First-principles data

Br in place of one Si atom 0.7 Å below the Si/Ti-terminated TiSi(210) surface, axes b < c < a, Br relaxes off the site
functional: rev-vdW-DF2
height of Br relative to the top atomic plane of the clean surface: 0.91 Å
off-center displacement of Br: 1.68 Å
shortest Br–Ti distance: 2.62 Å
shortest Br–Si distance: 3.13 Å
q<sub>Bader</sub>(Br): -0.65 e
maximal displacement magnitude among host atoms: 0.17 Å

Br substituting for one Si atom at a depth of 3.8 Å in Co/Si-terminated CoSi<sub>2</sub>(110)
functional: rev-vdW-DF2
height of Br relative to the top atomic plane of the clean surface: -3.73 Å
off-center displacement of Br: 0.12 Å
shortest Br–Co distance: 2.37 Å
shortest Br–Si distance: 2.75 Å
q<sub>Bader</sub>(Br): -0.30 e
maximal displacement magnitude among host atoms: 0.22 Å

Br at one N site 2.4 Å deep in the N-terminated ε-TaN(10-11) slab
functional: rev-vdW-DF2
remark: metastable, as the impurity lies over 1 eV lower away from the site
height of Br relative to the top atomic plane of the clean surface: -2.29 Å
off-center displacement of Br: 0.16 Å
shortest Br–Ta distance: 2.32 Å
shortest Br–N distance: 2.72 Å
q<sub>Bader</sub>(Br): -0.74 e
maximal displacement magnitude among host atoms: 0.43 Å